Relaxed structures from a DFT study of a free-standing (001) film of 6 cation layers cut from polar orthorhombic (Pca21) HfO2; polar axis c, with 2 × (O added as a peroxide) on each face per 26 Å² cell, faces named by its polarization as cut

They can include metastable forms, forms that only their symmetry keeps from distorting, and reference structures, such as a clean host or a free molecule. Many lattices were held, and may come from another functional. Learned potentials proposed many of the starting structures, and made any amorphous part.

A film (12 Hf and 28 O atoms), relaxed in r2SCAN+rVV10:
40
Lattice="5.0147 0 0 0 5.2247 0 0 0 30.9" pbc="T T F"
O 4.48 4.084 7.003
O 2.029 2.364 7.842
O 3.126 1.354 8.033
O 0.136 4.82 8.078
Hf 3.723 3.32 8.693
Hf 1.37 0.83 9.172
O 0.154 2.416 9.688
O 2.615 4.494 9.986
O 0.195 5.024 10.63
O 2.423 1.813 10.723
Hf 1.11 3.358 11.374
Hf 3.632 0.474 11.746
O 4.853 2.064 12.264
O 2.549 4.107 12.693
O 0.033 4.483 13.099
O 2.742 1.323 13.476
Hf 3.997 2.91 14.003
Hf 1.49 0.004 14.399
O 0.259 1.6 14.868
O 2.545 3.636 15.35
O 0.03 4.032 15.69
O 2.323 0.843 16.158
Hf 1.09 2.446 16.626
Hf 3.596 4.755 17.037
O 4.824 1.141 17.501
O 2.535 3.171 17.974
O 0.037 3.569 18.323
O 2.777 0.365 18.799
Hf 4.001 1.971 19.27
Hf 1.481 4.296 19.66
O 0.288 0.695 20.152
O 2.499 2.686 20.54
O 4.999 3.109 21.009
O 2.387 5.155 21.389
Hf 1.25 1.549 21.856
Hf 3.593 3.885 22.323
O 4.868 0.32 22.76
O 2.902 2.022 23.143
O 1.822 3.072 23.217
O 4.591 4.643 23.897

A film (12 Hf and 28 O atoms), relaxed in r2SCAN+rVV10:
40
Lattice="5.0147 0 0 0 5.2247 0 0 0 30.7" pbc="T T F"
O 0.436 4.708 6.981
O 3.227 3.143 7.645
O 2.146 2.093 7.723
O 0.192 0.4 8.114
Hf 1.457 3.957 8.543
Hf 3.799 1.626 9.012
O 2.671 0 9.469
O 0.05 3.189 9.862
O 2.548 2.761 10.324
O 4.754 0.779 10.724
Hf 3.569 4.371 11.204
Hf 1.05 2.051 11.601
O 2.259 0.433 12.053
O 5.013 3.655 12.552
O 2.52 3.245 12.886
O 0.245 1.235 13.384
Hf 1.457 4.831 13.824
Hf 3.961 2.533 14.247
O 2.757 0.905 14.675
O 0.008 4.131 15.196
O 2.498 3.709 15.504
O 4.763 1.71 16.025
Hf 3.559 0.082 16.453
Hf 1.049 3.009 16.876
O 2.26 1.38 17.316
O 5 4.594 17.814
O 2.507 4.184 18.148
O 0.246 2.181 18.647
Hf 1.456 0.563 19.099
Hf 3.951 3.468 19.496
O 2.766 1.835 19.976
O 4.972 5.078 20.376
O 2.456 4.65 20.838
O 4.849 2.614 21.231
Hf 3.721 0.989 21.688
Hf 1.048 3.883 22.156
O 2.313 2.215 22.586
O 0.359 0.521 22.977
O 4.293 4.696 23.055
O 2.069 3.132 23.719
